DFT results

Formula & System & Functional & Remark & Log10 of the net rate per site in s⁻¹, ignoring competing reactions (150 °C) & Log10 of the net rate per site in s⁻¹, ignoring competing reactions (250 °C) & Log10 of the net rate per site in s⁻¹, ignoring competing reactions (350 °C) \\
\hline
OH-terminated amorphous SiO2 (4.1 OH nm⁻²) & reaction O-H* + CoCp2 → O-Co(C5H5)* + CpH (CoCp2 = bis(cyclopentadienyl)cobalt) at a full inhibitor layer of acetic acid (bound by AcOH + OH* → C2H3O2* + H2O; 3.4 per nm²), less one molecule per cell,, 1.45 nm² cell, gas at 10 Pa & transition-state theory on rev-vdW-DF2//r2SCAN+rVV10 & not checked against measurements; its electronic state is in doubt; one patch of a glass that a learned potential made; the slab has a lower form; with estimated vibrations & -13.5 & -11.1 & -9.5 \\